Crystal  Space group  System  Functional  Result  expt.
ZrV2  P63/mmc  -  r²SCAN  unit cell dimension a 5.254 Å; c 8.237 Å  a = 5.28, c = 8.65 Å (MgZn2 type (C14))
triclinic GaSeS  P1, no. 1  point defect As_Se (3-fold site), 25% As doping  GGA-PBEsol  unit cell dimension a 3.650 Å; b 6.101 Å; c 7.338 Å; average distance from the dopant site to its 3 nearest neighbors 2.431 Å  -
frankdicksonite (BaF2)  -  -  HSE  unit cell dimension a 6.207 Å  a = 6.196 Å (fluorite, 298 K)
rhombohedral Ga8P5Sb3  R3, no. 146  -  r²SCAN  unit cell dimension a 9.900 Å; c 12.16 Å  -
Ba2Au3Zn4Sn  C222  -  r²SCAN  unit cell dimension a 6.537 Å; b 6.558 Å; c 10.84 Å  -
LaCrP2O8  P-3  -  HSE  unit cell dimension a 4.950 Å; c 6.864 Å  -
cubic TiMnPtAl  F-43m, no. 216  point defect Ta_Ti, 1/8 substitution  r²SCAN  unit cell dimension a 6.033 Å; average distance from the dopant site to its 8 nearest neighbors 2.623 Å; relative change in mean atomic volume 0.915 %  -
3R-MoS2  -  point defect Bi_Mo, 1/12 substitution  r2SCAN+D3(BJ)  unit cell dimension a 3.249 Å; c 18.27 Å; average distance from the dopant site to its 6 nearest neighbors 2.664 Å; relative change in mean atomic volume 3.806 %  -